Simulation summary

Task: estimate the r2SCAN+U+rVV10 result for KSrMnCl6 (space group C2/c, #15).
Answer: hole mass 14° off [10−1] 8.9 m0

Q: What does r2SCAN+rVV10 give for ordered BaTe0.5S0.5 (space group R-3m, #166)?
A: The ab-plane hole mass is 0.71 m0 and the hole effective mass along c is 1.2 m0.

Q: What does r²SCAN give for Li4Ba3As4 (space group Immm, #71)?
A: The hole effective mass along the b axis is 0.25 m0, the hole effective mass along [100] is 0.36 m0 and the hole effective mass along c is 3.8 m0.

Task: estimate the r2SCAN+U result for Tl4Ni7(PO4)6 (space group Cm, #8).
Answer: hole effective mass along the b axis 4.0 m0, hole mass 2° off the a-axis 12 m0 and hole effective mass at 2° from the c* axis 33 m0